DFT results

SrAg4Si2 (Cmmm) by r2SCAN → width of the hyperbolic range of photon energy 0.00 eV, chroma C* 2, lightness L* 77, redness a* 0.00, yellowness b* 2, least plasma energy over polarisations 5.37 eV
LaBN2 (P-1) by G0W0 with the Bethe-Salpeter equation (from r2SCAN) (remark: estimated for the indirect exciton, with the direct one at 3.58 eV) → computed optical gap by G0W0 and the Bethe-Salpeter equation 3.36 eV
(10$\bar{1}$7) SnBi$_{2}$Se$_{4}$ surface (R3m) by r2SCAN+rVV10 → surface energy 0.48 J/m²
K4ZnBi2 (C2221, no. 20) by r2SCAN → electronic permittivity by r2SCAN 6.43